Relaxed structures from a DFT study of these cases, among others:
- the reaction O(surface) + 2 HCl(g) → 2 Cl(surface) + H2O(g) on initially bare bixbyite Y2O3(111), after replacing 0.5 O per nm² by 2 Cl each
- the reaction O(surface) + Cl2(g) → 2 Cl(surface) + 1/2 O2(g) on initially bare bixbyite Y2O3(111), after replacing 0.5 O per nm² by 2 Cl each
- the reaction O(surface) + 2 HCl(g) → 2 Cl(surface) + H2O(g) on initially bare bixbyite Y2O3(111), after replacing 1.5 O per nm² by 2 Cl each
- the reaction O(surface) + Cl2(g) → 2 Cl(surface) + 1/2 O2(g) on initially bare bixbyite Y2O3(111), after replacing 1.5 O per nm² by 2 Cl each
- the removal of one surface atom as YCl3(g) on initially bare bixbyite Y2O3(111), after replacing 1.5 O per nm² by 2 Cl each
- the reaction O(surface) + 2 HCl(g) → 2 Cl(surface) + H2O(g) on initially bare bixbyite Y2O3(111), after replacing 3.1 O per nm² by 2 Cl each
- the reaction O(surface) + Cl2(g) → 2 Cl(surface) + 1/2 O2(g) on initially bare bixbyite Y2O3(111), after replacing 3.1 O per nm² by 2 Cl each
- the removal of one surface atom as YCl3(g) on initially bare bixbyite Y2O3(111), after replacing 3.1 O per nm² by 2 Cl each

They can include metastable forms and reference structures, such as a clean host or a free molecule. Learned potentials proposed many of the starting structures, and made any amorphous part.

The surface at one coverage (Cl2O71Y48), relaxed in r2SCAN+rVV10 with the first 40 atoms held:
121
Lattice="14.9658 0 0 -7.4829 12.9608 0 0 0 28" pbc="T T F"
O -0.028 6.558 2
O -1.793 9.699 2
O 1.81 9.658 2.001
O 3.585 6.307 2.317
O -3.818 6.697 2.315
O 0.222 12.912 2.317
O 9.199 3.11 2.449
O 10.955 0.029 2.457
O 5.573 3.434 2.451
O 2.027 3.454 2.459
O 7.665 6.412 2.45
O 9.457 9.473 2.458
Y -0.003 8.639 2.75
Y 7.278 2.026 2.811
Y 9.565 5.29 2.811
Y 5.596 5.64 2.811
Y -1.866 5.791 2.893
Y 3.394 8.45 2.894
Y -1.538 11.675 2.894
Y 11.103 2.109 3.04
Y 3.754 2.286 3.041
Y 1.62 5.534 3.039
Y 7.582 8.562 3.041
Y -3.504 8.785 3.039
Y 1.873 11.597 3.039
Y 0.318 2.337 3.259
Y -5.621 11.512 3.259
Y 5.294 12.068 3.259
O 1.976 0.774 3.368
O 13.301 1.325 3.368
O 7.161 10.857 3.368
O 5.379 0.816 3.641
O 11.563 4.25 3.64
O 5.496 7.889 3.642
O -0.355 4.382 3.806
O 3.86 10.463 3.805
O -3.515 11.071 3.805
O -1.696 7.598 4.076
O 1.743 7.694 4.076
O -0.058 10.624 4.076
O 7.556 2.273 4.97
O 5.673 5.274 4.971
O 9.204 5.382 4.965
O 10.994 1.896 5.209
O 3.624 2.485 5.211
O 7.813 8.586 5.214
O 2.014 5.122 5.349
O 0.29 2.101 5.441
O -4.052 8.664 5.352
O -5.805 11.667 5.437
O 2.028 12.12 5.369
O 5.52 12.15 5.452
Y 2.132 0.879 5.815
Y 5.594 1.348 5.794
Y 13.12 1.416 5.808
Y 11.013 4.183 5.826
Y 5.852 7.46 5.81
Y 7.2 10.67 5.887
Y 0 4.322 6.01
Y 7.479 4.315 6.001
Y -3.751 10.789 6.022
Y 3.733 10.795 6.026
Y 9.109 1.173 6.215
Y 3.949 4.48 6.221
Y 1.829 7.224 6.196
Y 9.387 7.279 6.184
Y -2.138 7.756 6.215
Y 0.268 10.91 6.221
O -0.274 6.507 6.562
O 1.959 9.441 6.604
O 4.053 0.008 6.659
O -2.012 3.5 6.672
O 5.473 9.477 6.716
O -1.737 9.975 6.65
O 7.141 0.061 6.819
O 11.322 6.17 6.838
O 3.969 6.743 6.82
O 5.752 3.236 7.045
O 9.275 3.359 7.042
O 7.389 6.333 7.029
O 13.18 0.932 7.944
O 1.685 0.974 7.979
O 7.644 10.971 8.058
O 0.344 4.24 8.22
O -4.064 10.643 8.247
O 3.602 11.127 8.238
O 9.509 7.817 8.296
O 9.462 0.746 8.379
O 3.38 4.382 8.385
O -1.899 7.84 8.516
O 1.668 7.304 8.657
O 0.276 10.709 8.711
Y -0.321 6.304 8.752
Y 2.162 9.522 8.786
Y -1.965 10.043 8.884
Y -3.88 12.882 8.879
Y 7.401 0.056 8.989
Y -1.669 3.144 8.979
Y 3.846 6.527 8.992
Y 5.612 9.982 9.015
Y 11.516 0.186 9.144
Y 1.838 2.838 9.129
Y 11.218 6.481 9.094
Y 14.833 0.045 9.168
Y 9.362 3.025 9.21
Y 5.404 3.35 9.209
Y 7.669 6.565 9.196
Y 9.092 9.713 9.229
O -1.98 12.161 9.528
O 7.298 2.225 9.563
O -2.05 5.211 9.555
O 9.399 5.223 9.556
O 5.75 5.511 9.572
O 4.003 8.606 9.579
O 3.81 1.947 9.677
O 11.36 2.329 9.706
O 7.242 8.633 9.713
O -0.019 2.071 9.983
O 5.646 11.952 10.013
Cl -3.766 8.713 10.891
Cl -5.645 11.987 10.85

The surface at one coverage (Cl6O69Y48), relaxed in r2SCAN+rVV10 with the first 40 atoms held:
123
Lattice="14.9658 0 0 -7.4829 12.9608 0 0 0 28" pbc="T T F"
O -0.028 6.558 2
O -1.793 9.699 2
O 1.81 9.658 2.001
O 3.585 6.307 2.317
O -3.818 6.697 2.315
O 0.222 12.912 2.317
O 9.199 3.11 2.449
O 10.955 0.029 2.457
O 5.573 3.434 2.451
O 2.027 3.454 2.459
O 7.665 6.412 2.45
O 9.457 9.473 2.458
Y -0.003 8.639 2.75
Y 7.278 2.026 2.811
Y 9.565 5.29 2.811
Y 5.596 5.64 2.811
Y -1.866 5.791 2.893
Y 3.394 8.45 2.894
Y -1.538 11.675 2.894
Y 11.103 2.109 3.04
Y 3.754 2.286 3.041
Y 1.62 5.534 3.039
Y 7.582 8.562 3.041
Y -3.504 8.785 3.039
Y 1.873 11.597 3.039
Y 0.318 2.337 3.259
Y -5.621 11.512 3.259
Y 5.294 12.068 3.259
O 1.976 0.774 3.368
O 13.301 1.325 3.368
O 7.161 10.857 3.368
O 5.379 0.816 3.641
O 11.563 4.25 3.64
O 5.496 7.889 3.642
O -0.355 4.382 3.806
O 3.86 10.463 3.805
O -3.515 11.071 3.805
O -1.696 7.598 4.076
O 1.743 7.694 4.076
O -0.058 10.624 4.076
O 7.543 2.282 4.952
O 5.684 5.282 4.952
O 9.212 5.392 4.952
O 11.006 1.893 5.205
O 3.616 2.478 5.205
O 7.817 8.585 5.205
O 1.998 5.125 5.354
O -4.047 8.663 5.354
O 2.039 12.129 5.354
O 0.265 2.078 5.453
O -5.819 11.687 5.452
O 5.545 12.152 5.453
Y 2.132 0.91 5.833
Y 5.607 1.335 5.809
Y 13.105 1.393 5.833
Y 11 4.189 5.809
Y 5.832 7.432 5.81
Y 7.201 10.654 5.834
Y 0.013 4.321 6.023
Y 7.48 4.319 5.972
Y -3.751 10.784 6.023
Y 3.728 10.812 6.023
Y 9.087 1.177 6.17
Y 3.955 4.498 6.171
Y 1.836 7.272 6.232
Y 9.397 7.281 6.171
Y -2.107 7.73 6.232
Y 0.261 10.915 6.232
O -0.26 6.459 6.624
O 2.013 9.506 6.623
O -1.762 9.951 6.623
O 4.024 0.029 6.684
O 12.922 3.471 6.684
O 5.493 9.456 6.684
O 7.156 0.063 6.834
O 11.328 6.166 6.834
O 3.956 6.727 6.835
O 5.775 3.241 7.009
O 9.265 3.382 7.009
O 7.398 6.333 7.009
O 13.206 0.881 8.068
O 1.639 1.078 8.067
O 7.594 10.998 8.068
O 0.28 4.099 8.249
O -4.077 10.664 8.249
O 3.787 11.154 8.249
O 9.501 0.793 8.276
O 3.416 4.331 8.276
O 9.522 7.832 8.276
O 1.636 7.442 8.552
O -1.859 7.818 8.552
O 0.213 10.657 8.552
Y -1.795 3.201 8.905
Y -0.239 6.266 8.857
Y 2.169 9.621 8.857
Y 5.602 9.806 8.905
Y -1.94 10.03 8.857
Y -3.817 12.909 8.905
Y 7.48 12.959 8.974
Y -3.742 6.51 9.086
Y 3.71 6.465 9.086
Y 0.022 12.942 9.086
Y 11.311 0.202 9.243
Y 1.998 3.059 9.243
Y 9.323 3.06 9.173
Y 5.468 3.352 9.173
Y 7.648 6.545 9.173
Y 9.129 9.696 9.243
O 7.321 2.204 9.527
O -2.08 5.202 9.522
O 9.39 5.239 9.527
O 5.728 5.513 9.527
O 4.012 8.559 9.522
O -1.942 12.156 9.521
O 3.864 1.979 9.671
O 11.314 2.357 9.671
O 7.261 8.62 9.671
Cl -0.106 2.075 10.805
Cl 5.733 11.832 10.805
Cl -5.636 12.01 10.805
Cl 1.832 5.306 10.891
Cl -3.808 8.715 10.891
Cl 1.965 11.897 10.891

The surface at one coverage (Cl12O66Y48), relaxed in r2SCAN+rVV10 with the first 40 atoms held:
126
Lattice="14.9658 0 0 -7.4829 12.9608 0 0 0 28" pbc="T T F"
O -0.028 6.558 2
O -1.793 9.699 2
O 1.81 9.658 2.001
O 3.585 6.307 2.317
O -3.818 6.697 2.315
O 0.222 12.912 2.317
O 9.199 3.11 2.449
O 10.955 0.029 2.457
O 5.573 3.434 2.451
O 2.027 3.454 2.459
O 7.665 6.412 2.45
O 9.457 9.473 2.458
Y -0.003 8.639 2.75
Y 7.278 2.026 2.811
Y 9.565 5.29 2.811
Y 5.596 5.64 2.811
Y -1.866 5.791 2.893
Y 3.394 8.45 2.894
Y -1.538 11.675 2.894
Y 11.103 2.109 3.04
Y 3.754 2.286 3.041
Y 1.62 5.534 3.039
Y 7.582 8.562 3.041
Y -3.504 8.785 3.039
Y 1.873 11.597 3.039
Y 0.318 2.337 3.259
Y -5.621 11.512 3.259
Y 5.294 12.068 3.259
O 1.976 0.774 3.368
O 13.301 1.325 3.368
O 7.161 10.857 3.368
O 5.379 0.816 3.641
O 11.563 4.25 3.64
O 5.496 7.889 3.642
O -0.355 4.382 3.806
O 3.86 10.463 3.805
O -3.515 11.071 3.805
O -1.696 7.598 4.076
O 1.743 7.694 4.076
O -0.058 10.624 4.076
O 5.629 5.312 4.933
O 9.213 5.386 4.945
O 7.517 2.262 4.965
O 11.004 1.904 5.229
O 3.625 2.466 5.236
O 7.78 8.598 5.196
O 2.027 5.144 5.349
O -4.069 8.675 5.311
O -5.832 11.662 5.443
O 2.062 12.117 5.361
O 0.301 2.091 5.459
O 5.51 12.145 5.477
Y 2.134 0.889 5.816
Y 13.108 1.412 5.795
Y 5.819 7.447 5.812
Y 7.185 10.658 5.809
Y 7.467 4.341 5.89
Y 5.61 1.334 5.986
Y 10.995 4.186 5.953
Y 0.024 4.375 5.991
Y -3.736 10.747 6.019
Y 3.673 10.767 6.029
Y 3.969 4.477 6.14
Y 9.372 7.294 6.107
Y 9.097 1.192 6.181
Y 1.863 7.289 6.22
Y -2.116 7.694 6.194
Y 0.216 10.905 6.196
O -1.913 3.488 6.521
O -3.519 12.896 6.595
O 11.279 6.248 6.702
O -0.188 6.522 6.663
O 1.899 9.503 6.662
O 5.464 9.465 6.721
O -1.771 9.856 6.677
O 7.255 0.031 6.759
O 3.979 6.673 6.908
O 5.797 3.384 6.998
O 9.102 3.366 6.998
O 7.374 6.357 6.967
O 7.636 11.001 8.009
O 13.079 1.067 8.078
O 1.775 1.135 8.152
O 9.503 7.808 8.232
O 3.401 4.138 8.326
O 0.143 4.22 8.32
O -3.943 10.71 8.332
O 3.606 10.986 8.29
O 9.468 0.944 8.402
O 11.316 4.174 8.394
O 5.511 1.126 8.514
O 1.791 7.429 8.513
O -1.98 7.615 8.492
O 0.06 10.813 8.505
Y -1.827 3.216 8.777
Y -3.789 12.918 8.82
Y 5.701 10.004 8.917
Y 7.433 0.028 8.992
Y 11.071 6.353 8.97
Y -0.121 6.474 8.957
Y -1.937 9.741 8.963
Y 1.879 9.663 8.95
Y 5.385 3.287 9.108
Y 9.537 3.262 9.121
Y 3.676 6.272 9.072
Y 7.544 6.599 9.14
Y 7.337 12.923 9.052
Y 9.164 9.685 9.226
Y 1.746 3.106 9.253
Y 3.849 12.883 9.316
O 5.667 5.463 9.449
O 9.172 5.325 9.636
O 7.249 8.689 9.65
O 5.699 11.904 9.916
Cl 3.985 8.574 10.512
Cl 7.451 2.376 10.667
Cl -1.89 5.292 10.676
Cl -0.034 8.623 10.729
Cl -1.995 11.875 10.693
Cl -0.184 2.06 10.804
Cl 11.377 2.168 10.839
Cl -3.9 8.57 10.836
Cl -5.716 11.975 10.76
Cl 3.634 2.059 10.854
Cl 1.827 5.319 10.872
Cl 1.884 11.821 10.862

The surface at one coverage (Cl12O66Y48), relaxed in r2SCAN+rVV10 with the first 40 atoms held:
126
Lattice="14.9658 0 0 -7.4829 12.9608 0 0 0 28" pbc="T T F"
O -0.028 6.558 2
O -1.793 9.699 2
O 1.81 9.658 2.001
O 3.585 6.307 2.317
O -3.818 6.697 2.315
O 0.222 12.912 2.317
O 9.199 3.11 2.449
O 10.955 0.029 2.457
O 5.573 3.434 2.451
O 2.027 3.454 2.459
O 7.665 6.412 2.45
O 9.457 9.473 2.458
Y -0.003 8.639 2.75
Y 7.278 2.026 2.811
Y 9.565 5.29 2.811
Y 5.596 5.64 2.811
Y -1.866 5.791 2.893
Y 3.394 8.45 2.894
Y -1.538 11.675 2.894
Y 11.103 2.109 3.04
Y 3.754 2.286 3.041
Y 1.62 5.534 3.039
Y 7.582 8.562 3.041
Y -3.504 8.785 3.039
Y 1.873 11.597 3.039
Y 0.318 2.337 3.259
Y -5.621 11.512 3.259
Y 5.294 12.068 3.259
O 1.976 0.774 3.368
O 13.301 1.325 3.368
O 7.161 10.857 3.368
O 5.379 0.816 3.641
O 11.563 4.25 3.64
O 5.496 7.889 3.642
O -0.355 4.382 3.806
O 3.86 10.463 3.805
O -3.515 11.071 3.805
O -1.696 7.598 4.076
O 1.743 7.694 4.076
O -0.058 10.624 4.076
O 7.553 2.308 4.994
O 5.679 5.319 4.981
O 9.204 5.421 4.985
O 11.036 1.886 5.189
O 3.566 2.47 5.196
O 7.801 8.605 5.202
O 2.075 12.129 5.331
O 1.979 5.144 5.359
O -4.063 8.642 5.357
O 0.273 2.098 5.48
O -5.817 11.646 5.462
O 5.546 12.146 5.452
Y 2.146 0.9 5.809
Y 13.11 1.394 5.816
Y 11.02 4.203 5.804
Y 5.809 7.437 5.804
Y 7.202 10.659 5.847
Y 5.614 1.308 5.91
Y -0.006 4.378 6.024
Y -3.701 10.758 6.004
Y 3.702 10.814 6.009
Y 9.1 1.195 6.136
Y 7.47 4.314 6.22
Y 3.943 4.48 6.17
Y 1.846 7.292 6.197
Y 9.352 7.294 6.159
Y -2.116 7.695 6.204
Y 0.263 10.896 6.197
O -0.233 6.536 6.623
O -3.495 12.885 6.576
O 7.248 0.001 6.703
O -2.013 3.485 6.703
O 1.993 9.523 6.677
O 5.467 9.481 6.709
O -1.74 9.854 6.659
O 5.641 3.267 6.869
O 11.28 6.179 6.901
O 3.955 6.695 6.88
O 9.409 3.347 6.972
O 7.371 6.482 7.056
O 13.171 0.854 8.024
O 1.883 1.101 8.105
O 7.609 10.908 8.135
O 3.745 11.214 8.249
O 0.227 4.314 8.277
O -3.904 10.722 8.328
O 9.331 0.921 8.354
O 3.533 4.246 8.403
O 9.415 7.863 8.357
O 5.573 1.109 8.517
O 1.699 7.432 8.465
O -1.917 7.699 8.5
O 0.128 10.801 8.489
O 7.39 4.21 8.584
Y 3.757 0.003 8.809
Y -1.683 3.024 8.905
Y -0.128 6.447 8.94
Y 5.468 9.984 8.852
Y 0.047 0.148 9.048
Y 2.059 9.649 8.959
Y -1.802 9.806 8.958
Y -0.044 12.944 8.988
Y 5.516 3.221 9.055
Y 3.554 6.517 9.073
Y -3.807 6.677 9.089
Y 9.348 3.189 9.159
Y 7.803 6.251 9.175
Y 9.278 9.847 9.213
Y 11.221 0.268 9.251
Y 1.739 3.145 9.326
O 3.992 8.604 9.449
O 11.346 2.405 9.606
O 9.645 5.304 9.67
O -0.047 2.067 9.927
Cl -2.009 5.206 10.553
Cl 7.22 8.623 10.57
Cl 5.572 5.591 10.683
Cl 0.048 8.644 10.733
Cl -1.974 11.867 10.707
Cl 3.675 2.04 10.843
Cl 1.984 11.852 10.831
Cl -5.622 12.043 10.791
Cl 5.694 11.98 10.782
Cl 7.519 2.08 10.863
Cl 1.739 5.402 10.89
Cl -3.803 8.738 10.888

The surface at one coverage (Cl18O63Y48), relaxed in r2SCAN+rVV10 with the first 40 atoms held:
129
Lattice="14.9658 0 0 -7.4829 12.9608 0 0 0 28" pbc="T T F"
O -0.028 6.558 2
O -1.793 9.699 2
O 1.81 9.658 2.001
O 3.585 6.307 2.317
O -3.818 6.697 2.315
O 0.222 12.912 2.317
O 9.199 3.11 2.449
O 10.955 0.029 2.457
O 5.573 3.434 2.451
O 2.027 3.454 2.459
O 7.665 6.412 2.45
O 9.457 9.473 2.458
Y -0.003 8.639 2.75
Y 7.278 2.026 2.811
Y 9.565 5.29 2.811
Y 5.596 5.64 2.811
Y -1.866 5.791 2.893
Y 3.394 8.45 2.894
Y -1.538 11.675 2.894
Y 11.103 2.109 3.04
Y 3.754 2.286 3.041
Y 1.62 5.534 3.039
Y 7.582 8.562 3.041
Y -3.504 8.785 3.039
Y 1.873 11.597 3.039
Y 0.318 2.337 3.259
Y -5.621 11.512 3.259
Y 5.294 12.068 3.259
O 1.976 0.774 3.368
O 13.301 1.325 3.368
O 7.161 10.857 3.368
O 5.379 0.816 3.641
O 11.563 4.25 3.64
O 5.496 7.889 3.642
O -0.355 4.382 3.806
O 3.86 10.463 3.805
O -3.515 11.071 3.805
O -1.696 7.598 4.076
O 1.743 7.694 4.076
O -0.058 10.624 4.076
O 9.232 5.336 4.947
O 7.517 2.263 4.979
O 5.72 5.338 4.996
O 11.061 1.871 5.217
O 3.574 2.431 5.227
O 7.816 8.633 5.187
O 2.001 5.148 5.336
O -4.01 8.658 5.316
O 0.367 2.253 5.407
O -5.726 11.508 5.389
O 2.037 12.093 5.351
O 5.321 12.152 5.385
Y 7.154 10.853 5.713
Y 1.983 0.813 5.887
Y 5.561 1.304 5.909
Y 13.266 1.321 5.861
Y 11.055 4.129 5.903
Y 9.394 7.243 5.918
Y 5.872 7.478 5.929
Y 0.027 4.383 5.983
Y -3.736 10.745 5.999
Y 3.674 10.771 5.991
Y 9.11 1.185 6.101
Y 3.971 4.472 6.1
Y 7.484 4.309 6.16
Y 1.87 7.301 6.18
Y -2.084 7.701 6.202
Y 0.221 10.915 6.189
O -1.9 3.446 6.626
O -0.171 6.55 6.694
O 1.906 9.536 6.697
O 5.531 9.619 6.702
O -1.782 9.855 6.748
O -3.569 12.855 6.692
O 7.46 12.936 6.721
O 7.251 0.022 6.756
O 11.295 6.259 6.785
O 3.91 6.682 6.754
O 5.676 3.269 6.9
O 9.292 3.271 6.91
O 7.582 6.447 6.973
O 12.931 1.082 8.268
O 1.928 1.299 8.285
O 0.2 4.246 8.346
Cl 8.014 10.602 8.327
O 9.455 0.955 8.397
O 3.611 4.317 8.396
O 3.724 10.97 8.372
O 1.87 7.486 8.504
O -1.886 7.605 8.542
Cl 9.566 8.059 8.478
O 0.09 10.822 8.517
O 5.592 1.116 8.568
O 11.24 4.209 8.559
O 7.473 4.31 8.64
O 5.657 7.561 8.611
O -3.853 10.726 8.736
Y -0.005 0.245 8.796
Y -1.849 3.231 8.839
Y 3.775 0.068 8.899
Y 5.502 9.663 8.911
Y 7.457 0.018 9.007
Y -3.538 6.274 9.047
Y 0.017 6.464 8.964
Y 3.759 6.492 9.004
Y 1.898 9.698 8.972
Y -1.79 9.757 9.015
Y 5.605 3.226 9.079
Y 9.362 3.205 9.076
Y 7.39 6.409 9.162
Y 11.218 0.017 9.287
Y 1.913 3.292 9.308
Y -5.141 10.004 10.282
Cl 5.85 11.839 10.624
Cl -0.119 2.16 10.745
Cl -1.714 5.276 10.746
Cl 3.752 8.722 10.748
Cl 7.541 2.094 10.832
Cl 9.442 5.518 10.784
Cl 0.063 8.632 10.752
Cl -1.918 11.875 10.798
Cl 3.767 2.154 10.89
Cl 11.299 2.169 10.874
Cl 5.511 5.38 10.866
Cl 1.869 5.472 10.884
Cl 1.874 11.839 10.867
Cl 7.524 8.709 10.977
Cl -5.659 12.403 10.982
Cl -3.351 8.448 11.203

The surface at one coverage (Cl24O60Y48), relaxed in r2SCAN+rVV10 with the first 40 atoms held:
132
Lattice="14.9658 0 0 -7.4829 12.9608 0 0 0 28" pbc="T T F"
O -0.028 6.558 2
O -1.793 9.699 2
O 1.81 9.658 2.001
O 3.585 6.307 2.317
O -3.818 6.697 2.315
O 0.222 12.912 2.317
O 9.199 3.11 2.449
O 10.955 0.029 2.457
O 5.573 3.434 2.451
O 2.027 3.454 2.459
O 7.665 6.412 2.45
O 9.457 9.473 2.458
Y -0.003 8.639 2.75
Y 7.278 2.026 2.811
Y 9.565 5.29 2.811
Y 5.596 5.64 2.811
Y -1.866 5.791 2.893
Y 3.394 8.45 2.894
Y -1.538 11.675 2.894
Y 11.103 2.109 3.04
Y 3.754 2.286 3.041
Y 1.62 5.534 3.039
Y 7.582 8.562 3.041
Y -3.504 8.785 3.039
Y 1.873 11.597 3.039
Y 0.318 2.337 3.259
Y -5.621 11.512 3.259
Y 5.294 12.068 3.259
O 1.976 0.774 3.368
O 13.301 1.325 3.368
O 7.161 10.857 3.368
O 5.379 0.816 3.641
O 11.563 4.25 3.64
O 5.496 7.889 3.642
O -0.355 4.382 3.806
O 3.86 10.463 3.805
O -3.515 11.071 3.805
O -1.696 7.598 4.076
O 1.743 7.694 4.076
O -0.058 10.624 4.076
O 7.517 2.256 5.008
O 5.716 5.324 4.972
O 9.229 5.393 5
O 11.019 1.87 5.182
O 3.618 2.441 5.183
O 7.795 8.609 5.205
O 2.002 5.128 5.308
O 0.318 2.09 5.408
O -4.06 8.679 5.35
O -5.835 11.625 5.424
O 2.061 12.119 5.358
O 5.508 12.178 5.417
Y 13.139 1.443 5.649
Y 2.16 0.86 5.707
Y 7.152 10.654 5.672
Y 11.021 4.189 5.93
Y 5.594 1.314 5.961
Y 3.981 4.486 6.005
Y 5.82 7.454 5.956
Y -3.725 10.739 6.048
Y 3.692 10.825 6.047
Y 0.052 4.364 6.081
Y 9.105 1.181 6.168
Y 7.484 4.315 6.197
Y 1.875 7.293 6.193
Y 9.389 7.292 6.175
Y -2.073 7.694 6.191
Y 0.239 10.906 6.19
O -1.941 3.403 6.595
O -0.146 6.584 6.623
O 1.958 9.543 6.694
O 5.462 9.599 6.702
O -1.741 9.859 6.673
O -3.542 12.882 6.672
O 7.262 0.028 6.786
O 11.309 6.258 6.766
O 3.91 6.6 6.822
O 9.295 3.251 6.94
O 5.628 3.301 6.974
O 7.471 6.423 6.955
Cl 13.062 0.675 8.216
Cl 1.509 1.178 8.207
O -0.088 4.437 8.303
Cl 7.772 11.018 8.255
O -3.851 10.618 8.421
O 9.449 0.918 8.531
Cl 3.091 4.054 8.494
O 1.863 7.479 8.529
O -1.918 7.605 8.496
O 9.443 7.687 8.502
O 0.093 10.803 8.493
O 3.671 10.971 8.493
O 5.537 1.078 8.621
O 11.229 4.229 8.594
O 5.639 7.627 8.625
O 7.494 4.3 8.66
Y -1.772 3.348 8.878
Y -0.037 6.442 9.001
Y 11.266 6.391 9.028
Y 1.852 9.647 8.997
Y -1.813 9.724 8.973
Y 5.525 9.724 8.966
Y -3.765 12.88 8.972
Y -0.088 12.943 9.041
Y 9.374 3.231 9.118
Y 7.486 6.493 9.13
Y 3.762 6.597 9.096
Y 5.656 3.158 9.177
Y -5.35 9.601 9.649
Y 3.49 12.797 9.664
Cl -0.061 2.143 10.687
Cl -1.922 11.8 10.739
Cl -1.837 5.357 10.769
Cl 5.485 5.368 10.82
Cl 0.004 8.64 10.76
Cl 3.73 8.751 10.794
Cl 7.555 2.06 10.873
Cl 9.391 5.451 10.86
Cl 7.386 8.743 10.885
Cl -5.382 11.865 10.947
Cl 3.707 2.034 11.018
Cl 11.442 2.145 11.031
Cl -3.477 8.489 11.014
Cl 1.62 11.71 11.041
Cl 1.779 5.532 11.093
Cl 5.586 11.891 11.145
Y 1.755 3.227 12.548
Y 13.606 1.185 12.851
Cl 1.099 0.79 13.587
Cl -0.708 3.623 13.61
Cl 3.265 4.048 14.256
Cl 11.883 0.441 14.401
